Task: estimate the DFT-r2SCAN result for one impact of a neutral 25 eV He atom on Si(100)-(2×1), with one Br on each dimer atom (incident along the normal, aimed at a point 0.1 Å from the highest Si atom, on a line that passes 0.77 Å from Br 2.1 Å above the top and 0.10 Å from Si at the top, slab at 0 K, at the moment of the greatest force on the projectile) (remark: not checked against measurements; one trajectory, not a mean).
Answer: potential energy relative to the slab at rest and the projectile at infinity 14.27 eV

Q: What does r2SCAN+rVV10 on r2SCAN geometries give for one impact of a neutral 5 eV O atom on fluorinated monoclinic HfO2(-111), with 18.3 F per nm² (incident along the normal, on a line that passes 1.14 Å from F 1.0 Å above the top and 1.30 Å from Hf 0.5 Å below the top, slab at 0 K, at the moment of the greatest force on the projectile) (remark: not checked against measurements; one trajectory, not a mean)?
A: The potential energy relative to the slab at rest and the projectile at infinity is 2.44 eV.